With PBEsol on rescaled r2SCAN geometries, we obtain for a free-standing 0.78 nm thick (111) film of RuAl (Pm-3m) (9 atomic layers, both faces Al-terminated, with 6.5 H atoms/nm² adsorbed in an ordered layer on the top face, 300 K, current along [1-21]) (remark: not checked against measurements) a ballistic conductance per unit width G/W of 5.95 G₀/nm, an area-specific ballistic conductance G_bal/A of 0.596 ×10¹⁵ S/m², an area-normalized ballistic conductance relative to bulk of 0.434, a conductivity ratio σ/σ_bulk assuming equal, constant relaxation times of 0.245 and a ballistic conductance normalised by that of the bare film for the same transport direction of 1.11.
Calculations on an unsupported (100) film with a thickness of 1.75 nm, made of cubic CoSi (P2₁3) (32 atomic layers, both surfaces Co/Si-terminated and cut 1.32 Å above the next Co/Si plane, T = 300 K, transport along the lower-conductivity in-plane <100> direction) with RPBE on rescaled r2SCAN geometries (remark: not checked against measurements; functionals differ widely on its moments) yield a ballistic conductance per unit width for a Fermi level shift of -0.2 eV of 5.45 G₀/nm, a ballistic conductance per unit width for a Fermi level shift of -0.1 eV of 5.27 G₀/nm, a ballistic conductance per unit width for a Fermi level shift of +0.1 eV of 4.17 G₀/nm and a ballistic conductance per unit width for a Fermi level shift of +0.2 eV of 3.96 G₀/nm.